{"compound": "Nb2Te3O11", "space_group": "P2_12_12", "method": "r2SCAN+SOC", "valence spin splitting [meV]": 0.00, "conduction spin splitting [meV]": 6, "conduction spin splitting coefficient α [eV Å]": 0.09}
{"compound": "BaAuSn2", "space_group": "Cmcm", "method": "r2SCAN meta-GGA", "absorption of a small sphere in water (400 to 700 nm) [μm²/μm³]": 12, "absorption of a small sphere in water (700 to 1350 nm) [μm²/μm³]": 6.1}